Simulation summary

At the r2SCAN meta-GGA level, FrTe$_2$O$_6$ (R$\bar{3}$m) shows an effective mass of electrons in the (001) plane of 0.70 m_e and an electron effective mass along c of 0.12 m_e.
According to r2SCAN+rVV10, BaCaCdCl$_6$ (P$\bar{3}$1c) has an effective mass of electrons in the (001) plane of 0.61 m_e and an electron effective mass along c of 0.75 m_e.
According to r2SCAN meta-GGA, SrHfS$_3$ (C2/m) has a m$_e$*[010] of 0.35 m_e, an effective electron mass at 2° to the ab-plane normal of 1.2 m_e and an effective mass m$_n$* for electrons 2° away from the a axis of 6.4 m_e.
According to r2SCAN meta-GGA, Na$_2$ZnCl$_2$F$_2$ (C2/m) has a m$_e$*[010] of 0.39 m_e, an electron effective mass along an axis tilted 10 degrees from [10$\bar{1}$] of 0.48 m_e and an electron effective mass along an axis tilted 27 degrees from [101] of 0.53 m_e.
At the r2SCAN+U level, Co$_2$ScSbO$_6$ (R3) shows an effective mass of electrons in the (001) plane of 0.47 m_e and an electron effective mass along c of 0.76 m_e.
According to r2SCAN+rVV10, MoO$_2$F$_2$ (Cmcm) has an electron effective mass along a of 0.66 m_e and a m$_e$*[010] of 0.67 m_e.
At the r2SCAN+rVV10 level, CsSeCN (Pnma) shows an electron effective mass along a of 0.65 m_e, an electron effective mass along c of 0.79 m_e and a m$_e$*[010] of 3.6 m_e.
According to r2SCAN+rVV10, TlInSnCl6 (P312) has an effective mass of electrons in the (001) plane of 1.0 m_e and an electron effective mass along c of 0.86 m_e.
According to r2SCAN+rVV10, Au$_2$SbS$_2$ (C2/m) has an effective mass m$_n$* for electrons 7° away from the a axis of 0.13 m_e, an effective electron mass at 7° to the ab-plane normal of 0.49 m_e and a m$_e$*[010] of 21 m_e.
At the r2SCAN+rVV10 level, Cs$_3$Rb$_5$H$_8$ (R$\bar{3}$m) shows an effective mass of electrons in the (001) plane of 0.49 m_e and an electron effective mass along c of 0.56 m_e.
According to r2SCAN+rVV10, K$_3$Tb$_3$ThSe$_8$ (R$\bar{3}$m) has an effective mass of electrons in the (001) plane of 0.66 m_e and an electron effective mass along c of 0.86 m_e.
According to r2SCAN+U, Cs$_2$TlUCl$_8$ (P2/m) has an electron effective mass along a of 33 m_e and a m$_e$*[010] of 36 m_e.
At the r2SCAN+rVV10 level, Cs$_6$CaS$_4$ (P6$_3$mc) shows an effective mass of electrons in the (001) plane of 0.60 m_e and an electron effective mass along c of 0.53 m_e.
According to r2SCAN+U, BaLa$_2$CrO$_5$ (Immm) has an electron effective mass along c of 0.66 m_e, a m$_e$*[010] of 1.0 m_e and an electron effective mass along a of 1.3 m_e.
At the r2SCAN+rVV10 level, Na$_3$NdTm$_2$Se$_6$ (C2/m) shows an electron effective mass along a of 0.45 m_e, a m$_e$*[010] of 0.45 m_e and an effective electron mass along c* of 0.66 m_e.
According to r2SCAN+rVV10, Tl3ErBi2S6 (C2/m) has an electron effective mass along an axis tilted 10 degrees from [10$\bar{1}$] of 0.23 m_e, an electron effective mass along an axis tilted 16 degrees from [101] of 0.33 m_e and a m$_e$*[010] of 0.34 m_e.